Computed values

formula; space group; case; theory; remark; result
rhombohedral La₂PbSnO₆; R3; phosphorus at the oxygen position (P_O) (3-fold site), 1 out of 24; r²SCAN+rVV10; -; "total spin moment per cell 1 μB; largest local magnetic moment (spin contribution) 0.326 μB"
Mo3S3Br; R-3; neutral Br vacancy, 28-atom cell; DFT (r2SCAN); -; "mean radial displacement of the defect's first coordination shell (positive outward) 0.049 Å; displacement d_max of the most displaced host atom 0.056 Å"
SrCuO2; Cmcm; W substituting for Cu, 1 in 8; hybrid DFT (HSE06); -; density of electronic states g(E) within roughly 0.4 eV on either side of the Fermi level 0.108 states/eV per atom
rhombohedral Hf₂WTiC₄; R3m; -; DFT-LDA; -; density of electronic states g(E) within roughly 0.2 eV on either side of the Fermi level 0.257 states/eV per atom
YMnCo4; F-43m; neutral Co-on-Y antisite, 24-atom cell, from the pure elements; DFT (r2SCAN); -; ΔE_f 1.18 eV
tetragonal La₂FeZnC; P4/mmm; -; DFT (PBEsol); -; bulk modulus B 94 GPa
beta-InSe; P6₃/mmc; neutral selenium-site vacancy (V_Se), Se-rich limit, 32-atom supercell; r²SCAN+D3(BJ); -; ΔE_f 2.73 eV
orthorhombic RuNi₄; Immm; (010) facet, slab thickness = 3.5 Å; BEEF-vdW; doubtful: it includes the strain energy of another functional's geometry; specific surface energy 2.27 J/m^2
triclinic CuZn₂P₂O₈; P-1; (001) facet, slab thickness = 12.3 Å; BEEF-vdW; -; conduction band minimum below the vacuum level 6.62 eV
YbGa; Pm-3m; (110) surface, 7.5 Å film; DFT (r2SCAN); doubtful: two programs disagree under PBEsol; density of electronic states g(E) within roughly 0.2 eV on either side of the Fermi level 0.590 states/eV per atom
hexagonal ScGaO₃; P6₃/mmc; neutral hydrogen at an interstitial site (Hᵢ), 30-atom cell, μ_i = μ_i(pure element); DFT-LDA; doubtful: it includes the strain energy of another functional's geometry; ΔE_f 0.72 eV
triclinic Nb₄Ru₅Ir; P-1; neutral niobium-site vacancy (V_Nb) (12-fold site), 30 atoms per supercell; DFT (r2SCAN); -; "mean radial displacement of the defect's first coordination shell (positive outward) -0.073 Å; displacement d_max of the most displaced host atom 0.537 Å"